According to HSE, a substitutional Hf impurity at the Zr site (8-fold site) in Zr5Ge3N [P63/mcm, #193] (10% Hf) has a density of states within about 0.4 eV of the Fermi level of 0.347 states/eV per atom.

According to vdW-DF, Cd substituting for Ta in θ-TaN [P-6m2] (1 in 18) (remark: doubtful: it includes the strain energy of another functional's geometry) has a substitution energy of 5.37 eV.

At the HSE level, CoPS (cobalt phosphosulfide) [Pmn21, #31] shows a calculated band gap of 1.18 eV. As measured, CoPS (pyrite-type derivative, tetragonal) has a band gap of 0.4 eV (298 K).

At the GGA-PBEsol level, the neutral I vacancy (5-fold site) in vacancy-ordered double perovskite rubidium hexaiodotellurate [P4/mnc, #128] (36-atom cell, from the pure elements) shows a formation energy of 1.40 eV.

According to DFT-LDA, the neutral Ca vacancy in Ca6HfS8 [Fm-3m, #225] (30-atom cell, from the pure elements) (remark: doubtful: it includes the strain energy of another functional's geometry) has a formation energy of 7.56 eV.

According to GGA-PBEsol, a substitutional Co impurity at the Zr site (12-fold site) in Zr5Te4 [I4/m, #87] (1 in 15) has a density of states within about 0.4 eV of the Fermi level of 0.619 states/eV per atom, a spin polarisation near the Fermi level of -9.79 %, a net spin moment of the cell of 1.681 μB and a largest spin moment on one atom of 1.532 μB.

According to PET-OMat-S (machine-learned potential), the (101) surface plane of Ba8Mg [I4/mmm, #139] (9.0 Å film) has a surface energy of 0.25 J/m2.

At the r²SCAN level, a substitutional Fe impurity at the vanadium site (site 2 of 2) in V2Ir3Pt3 [P-6m2, #187] (1 in 6) (remark: doubtful: the cells may be in different spin or electronic states, so their differences needn't come from the stated change) shows a substitution energy of 1.30 eV.